Task: estimate the result of a mean-field microkinetic model on optB88-vdW//rev-vdW-DF2 (worse than guessing on published processes) for thermal atomic layer deposition of W on W(110) using WCl5 and 1,3-cyclohexadiene (doses: 10 Pa for 2 s then 100 Pa for 10 s, with 5 s purges, chd: 1,3-cyclohexadiene) (remark: this model missed its lab check; no growth of W; that may be false, as this functional puts deposition too far uphill).
Answer: net W growth per cycle (100 °C) 0.00 atoms/nm² and net W growth per cycle (400 °C) 0.00 atoms/nm²